DFT results

Within strained cells' levels (r2SCAN, without spin-orbit coupling), KSn (space group I41/acd) is found to have a valence-band deformation potential of 0.6 eV.
ordered Mg0.2Zn0.8O (space group P3m1) (temperature: 300, mass of: Mg, mass: 65.4) was studied in Boltzmann equation in the hybrid HSE06, with Mg's mass set to 65.4, where its Γ_4ph/Γ_total of heat-carrying modes (300 K, BTE, HSE06, modified mass for one element) equals 9.4 %, its Λ50% of κL accumulation (300 K, BTE, HSE06, one element's mass changed) equals 151.6 nm, its a-axis phonon thermal conductivity κph at T = 300 K from HSE06 Boltzmann transport with one element's mass artificially changed equals 46.70 W/(m K), its HSE06 phonon thermal conductivity in the b direction at 300 K from Boltzmann transport theory with one element's mass artificially altered equals 46.70 W/(m K) and its HSE06 phonon thermal conductivity in the c direction at 300 K from the Boltzmann transport equation with the mass of one atomic species changed equals 34.82 W/(m K).
the BaInSb (011) surface (space group Pnma) was studied in r2SCAN+rVV10, where its work function Φ equals 2.51 eV.
Within r²SCAN, Y4AsSe3 (space group I4/mmm) is found to have a formation enthalpy of -2.00 eV/atom.
MnGaGeO5 (space group Pnnm) was studied in r2SCAN+U, where its calculated density equals 4.53 g/cm³ and its energy above the convex hull of competing phases equals -9 meV per atom.
Na4Sr2TiAs4 (space group Cc) was studied in HSE, where its V/N equals 27.3 Å³/atom.
DyNiGa4 (space group Cmcm) was studied in isotropic Eliashberg theory in r2SCAN, where its r2SCAN superconducting transition temperature from isotropic Eliashberg theory including any spin-orbit correction equals 0.4 K.
Within r2SCAN+rVV10, chalcopyrite MgGeP2 is found to have a r2SCAN-BTE κl ∥ a at 300 K of 21.69 W/(m K), a b-axis lattice thermal conductivity at 300 K from the Boltzmann transport equation with r2SCAN of 21.69 W/(m K), a lattice thermal conductivity κL in the c direction at 300 K from the phonon BTE with the r2SCAN functional of 24.81 W/(m K), a Λ at κ_cum/κL = 0.5 (r2SCAN phonon BTE, 300 K) of 186.2 nm, an isotopically pure average lattice thermal conductivity at 300 K (r2SCAN, BTE) of 23.92 W/(m K) and a four-phonon contribution to the total scattering rate of heat-carrying phonons at 300 K (BTE, r2SCAN) of 6.7 %.